{"compound": "Al4CuGaW2", "space_group": "P2221, No. 17", "method": "r2SCAN meta-GGA", "volumetric mass density [g/cm3]": 8.76, "energy relative to competing phases [meV atom⁻¹]": 22, "cohesive energy (E_coh) [eV per atom]": 4.79, "N(EF) [per eV per atom]": 0.09}
{"compound": "LiAl2PS2", "space_group": "I-4m2", "method": "r2SCAN meta-GGA", "volumetric mass density [g/cm3]": 2.17, "energy relative to competing phases [meV atom⁻¹]": 27, "cohesive energy (E_coh) [eV per atom]": 4.21}
{"compound": "CNNb3", "space_group": "Fddd, No. 70", "method": "r2SCAN meta-GGA", "volumetric mass density [g/cm3]": 7.92, "energy relative to competing phases [meV atom⁻¹]": 69, "cohesive energy (E_coh) [eV per atom]": 7.18, "N(EF) [per eV per atom]": 0.44}
{"compound": "CuMg5O6", "space_group": "C2, No. 5", "method": "r2SCAN+U", "volumetric mass density [g/cm3]": 4.16, "energy relative to competing phases [meV atom⁻¹]": 16}
{"compound": "Cu10O6Sr", "space_group": "C222, No. 21", "method": "r2SCAN+U", "volumetric mass density [g/cm3]": 5.67, "energy relative to competing phases [meV atom⁻¹]": 27}
{"compound": "olivine-type Mn2S4Si", "experimental value": "Mn2S4Si (phase not stated): density = 3.11 g/cm³ (orthorhombic)", "method": "r2SCAN meta-GGA", "volumetric mass density [g/cm3]": 3.21, "energy relative to competing phases [meV atom⁻¹]": -5, "cohesive energy (E_coh) [eV per atom]": 4.25}
{"compound": "BaBiInO6Rb", "space_group": "F-43m, No. 216", "method": "r2SCAN meta-GGA", "volumetric mass density [g/cm3]": 6.97, "energy relative to competing phases [meV atom⁻¹]": 129, "cohesive energy (E_coh) [eV per atom]": 4.05, "N(EF) [per eV per atom]": 0.44}
{"compound": "GaGeLaO5", "space_group": "P-1, No. 2", "method": "r2SCAN meta-GGA", "volumetric mass density [g/cm3]": 6.01, "energy relative to competing phases [meV atom⁻¹]": 19, "cohesive energy (E_coh) [eV per atom]": 5.67}